Within LDA, Ta incorporated on the As sublattice (6-fold site) in As2Se3 (C2/m, No. 12) (1 out of 12) (remark: doubtful: it includes the strain energy of another functional's geometry) is found to have a substitutional energy of -0.60 eV. Within r2SCAN, Ge incorporated on the Sb sublattice in CaHSbZn (R-3m, No. 166) (1 out of 8) is found to have a substitutional energy of 1.10 eV. Cu substituting for Mg (site 1 of 5) in Mg15Y (P-6m2) (1 in 45) was studied in LDA (remark: doubtful: it includes the strain energy of another functional's geometry), where its substitutional energy equals 0.59 eV. Within HSE06, Pt incorporated on the Ni sublattice in Ni2O7Sc2 (Fd-3m, No. 227) (1 out of 8) is found to have a substitutional energy of 0.54 eV. Pb substituting for As in SrFe2PAs (I4mm) (1 in 5) was studied in r2SCAN+SOC, where its substitutional energy equals 2.56 eV. Within MS1, N incorporated on the O sublattice (6-fold site) in Ac2O3 (P-3m1, No. 164) (1 out of 27) (remark: doubtful: it includes the strain energy of another functional's geometry) is found to have a substitutional energy of 5.10 eV. Within TM, Si substituting for Se in CdSe (Fm-3m) (1 in 16) (remark: doubtful: it includes the strain energy of another functional's geometry) is found to have a substitutional energy of 3.51 eV. Ge incorporated on the In sublattice in Bi2Cu2InO4Se2 (I4/mmm, No. 139) (1 out of 4) was studied in HSE06 (remark: doubtful: it includes the strain energy of another functional's geometry), where its substitutional energy equals 0.62 eV. Sb incorporated on the Si sublattice in Rh4Si2Y (P4_2/mnm, No. 136) (1 out of 8) was studied in r2SCAN, where its substitutional energy equals 1.29 eV. Cu incorporated on the Si sublattice in chalcopyrite CdP2Si (1 out of 10) was studied in SevenNet-l3i5 (machine-learned potential), where its substitutional energy equals 1.37 eV. Within HSE06, Ge incorporated on the Ti sublattice in spinel S2Ti (1 out of 16) (remark: doubtful: it includes the strain energy of another functional's geometry) is found to have a substitutional energy of 4.15 eV. F incorporated on the C sublattice in C2GeTi4Zn (P-6m2, No. 187) (1 out of 8) was studied in SevenNet-0 (machine-learned potential), where its substitutional energy equals -0.71 eV.